Computed values

According to DFT (PBEsol), Li2PdGe (F-43m) has an elastic shear modulus of 39 GPa and a Young's modulus E of 100 GPa.

At the linear response in r²SCAN level, LiSc5Cd6 (Immm) shows a λ of 0.35.

At the r²SCAN+rVV10 level, Pd2SnBi(101) (Pmmn) shows a WF of 4.46 eV.

At the HSE06 with spin-orbit coupling level, chalcopyrite lithium gallium telluride (I-42d) shows a minimum direct gap minus fundamental gap from HSE06 with spin-orbit coupling of 0.09 eV and a decrease in the HSE06 bandgap on including SOC of 0.31 eV.